DFT results

Formula, Case, Functional, Remark, Energy of the transition state relative to the gas-phase reactant [eV]
reaction SiHCl3* → SiCl3* + H* on Si-terminated MnP-type RhSi(011) (axes b < a < c) precovered with 3.8 CH2CHCH2 per nm², in-plane cell area 1.58 nm², optB88-vdW//rev-vdW-DF2, "the same calculation in rev-vdW-DF2 missed its lab check on clean surfaces' barriers; the layer has a lower arrangement that the search missed; the layer rearranges into a higher form than its reference, and a lower one may exist; any barrier to entering the layer is left out; further bonds break past the saddle", -0.31